Computed values

* NbMoSe$_{4}$ (No. 51): r²SCAN+D3(BJ) average DOS within approximately ±0.4 eV of the Fermi level 0.517 states/eV per atom, energy relative to the Pmmn ordering 0.792 meV atom⁻¹
* H$_{3}$Se$_{2}$ (No. 1), at 3 GPa: rev-vdW-DF2 conduction-band effective mass 0.30 m₀
* ordered ZnS$_{0.4}$Se$_{0.4}$Te$_{0.2}$ (No. 12): HSE06 (remark: doubtful: it includes the strain energy of another functional's geometry) enthalpy of formation -0.52 eV per atom
* ordered In$_{0.6}$Ga$_{0.4}$Sb (No. 119): SevenNet-l3i5 (machine-learned potential) elastic constant C$_{44}$ 16.78 GPa, ν$_{VRH}$ 0.313, Vickers hardness H$_{V}$ from an empirical formula 2.155 GPa, longitudinal wave velocity of the polycrystalline aggregate 3.129 km s⁻¹, transverse acoustic velocity v$_{T}$ in polycrystalline form 1.631 km s⁻¹, Debye temperature from elastic constants 168.0 K
* Sc$_{2}$S (No. 186): WC mean atomic volume 20.1 Å³/atom
* Nb$_{2}$Ni (No. 129), on the lattice of Nb2Pd: vdW-DF2 calculated band gap 0.00 eV
* CuGaSeTe (No. 160): r²SCAN+D3(BJ) average DOS within approximately ±0.2 eV of the Fermi level 0.494 states/eV per atom
* Fe$_{3}$Co$_{4}$Ni$_{5}$ (No. 25), +0.5% biaxial strain in the (001) plane: PBEsol calculated band gap 0.00 eV
* V$_{4}$WC$_{4}$N (No. 166): PBEsol mean atomic volume 9.0 Å³/atom
* C₁₂H₁₆Cl₂AuN₄O₈ (P1̄): rVV10 lowest zone-center optical phonon frequency (negative if imaginary) 37.64 cm⁻¹
* CsNaZnS2 (C2/c), -1.5% uniaxial strain along [100]: MACE-MPA-0+D3(BJ) (machine-learned potential) mean atomic volume 25.8 Å³/atom
* InGeSb (No. 160): PET-OMat-S (machine-learned potential) enthalpy of formation 0.10 eV per atom